Simulation summary

r²SCAN-D4//ωB97X-D3(BJ) gives the gas-phase dissociation InCl2I → InCl2 + I (remark: not checked against measurements) a bond dissociation energy at 0 K of 2.56 eV.